Compound & System & Theory & Remark & Energy of the heaped or upright form less the flat-lying form [eV] \\
\hline
Pd cluster with 5 atoms on Mo(110) & no reaction with the surface & r2SCAN+rVV10 & this method missed its lab check & 1.72 \\
Ir_n cluster (n = 2) on a clean wurtzite ZnO(10$\bar{1}$0) slab & no reaction with the surface & DFT-PBEsol & the same calculation in r2SCAN+rVV10 missed its lab check; rests on an intact structure that is metastable against reacting with the surface & 0.85 \\
a 2-atom Ru cluster on hydroxylated α-Al2O3(0001), with 15.3 bridging OH per nm² & unreacted with the surface & r2SCAN+rVV10 & this method missed its lab check & -0.33 \\
2-atom Al nanocluster on ML h-BN & no reaction with the surface & HSE06+D3(BJ)//r2SCAN+rVV10 & the same calculation in r2SCAN+rVV10 missed its lab check & 0.41 \\
Mo_5 cluster on the clean Ta-terminated θ-TaN(0001) surface & no reaction with the surface & r2SCAN+rVV10 & this method missed its lab check; the program warned about an electronic state; the slab's magnetism may be an artefact & 1.43 \\
Mo_5 on clean W-terminated WC(0001) & no reaction with the surface & DFT-PBEsol & the same calculation in r2SCAN+rVV10 missed its lab check & 1.23 \\
Ir3/Ir(111) & no reaction with the surface & RPBE & the same calculation in r2SCAN+rVV10 missed its lab check & 1.14 \\
Ru6/Ru(0001) & no reaction with the surface & r2SCAN+rVV10 & this method missed its lab check & 1.64 \\
a 5-atom Cu cluster on Co(0001) & unreacted with the surface & RPBE & the same calculation in r2SCAN+rVV10 missed its lab check & 0.49 \\
a 5-atom Cu cluster on Si(100)-(2×1), with one H on each dimer atom & unreacted with the surface & r2SCAN+rVV10 & this method missed its lab check; rests on an intact structure that is metastable against reacting with the surface & 0.18 \\
Ir6 adsorbed on single-layer 1T-PtSe$_{2}$ & no reaction with the surface & DFT-PBEsol & the same calculation in r2SCAN+rVV10 missed its lab check; rests on an intact structure that is metastable against reacting with the surface; the program warned about an electronic state & -0.55 \\
In_3 on the α-cristobalite SiO$_{2}$(101) surface, surface F concentration 4.9 nm⁻² & no reaction with the surface & rev-vdW-DF2 & the same calculation in r2SCAN+rVV10 missed its lab check; rests on an intact structure that is metastable against reacting with the surface; the flat form isn't level & 0.00 \\
a 4-atom Pd cluster on bare TiN(100) & unreacted with the surface & DFT-PBEsol & the same calculation in r2SCAN+rVV10 missed its lab check & -0.47 \\
Ta2 adsorbed on single-layer 1T-HfS$_{2}$ & no reaction with the surface & HSE06+D3(BJ)//r2SCAN+rVV10 & the same calculation in r2SCAN+rVV10 missed its lab check; rests on an intact structure that is metastable against reacting with the surface; the program warned about an electronic state & 1.36 \\
adsorbed Al cluster of size n = 4 on an isolated MoS$_{2}$ monolayer with a 1/16 fraction of S vacancies in its top S plane & no reaction with the surface & HSE06+D3(BJ)//r2SCAN+rVV10 & the same calculation in r2SCAN+rVV10 missed its lab check; the flat form isn't level & -0.44 \\
a 5-atom Ti cluster on bare ZrN(100) & unreacted with the surface & DFT-PBEsol & the same calculation in r2SCAN+rVV10 missed its lab check & -0.14 \\
cluster of 4 Ag atoms on graphene & no reaction with the surface & r2SCAN+rVV10 & this method missed its lab check; the flat form may be barely stable, or a saddle & -0.09 \\
Bi4 cluster adsorbed on clean AlN(10$\bar{1}$0) & no reaction with the surface & DFT-PBEsol & the same calculation in r2SCAN+rVV10 missed its lab check & 0.76 \\
Al6/Al(111) & no reaction with the surface & DFT-PBEsol & the same calculation in r2SCAN+rVV10 missed its lab check; a larger cell may hold a lower, longer shape & 0.44 \\
a 3-atom Ir cluster on bare β-Si3N4(0001) & unreacted with the surface & rev-vdW-DF2 & the same calculation in r2SCAN+rVV10 missed its lab check; the surface is metastable, as it has a lower form & 2.02 \\
a 6-atom Ni cluster on Ag(111) & unreacted with the surface & r2SCAN+rVV10 & this method missed its lab check & -0.08 \\
Ru cluster with 5 atoms on W(110) & no reaction with the surface & RPBE & the same calculation in r2SCAN+rVV10 missed its lab check & 2.71 \\
Sn cluster with 4 atoms on Cu(111) & no reaction with the surface & r2SCAN+rVV10 & this method missed its lab check; a larger cell may hold a lower, longer shape & 1.10 \\
a 6-atom Ni cluster on bare monoclinic HfO2(-111) & unreacted with the surface & rev-vdW-DF2 & the same calculation in r2SCAN+rVV10 missed its lab check; the flat form isn't level & -0.76 \\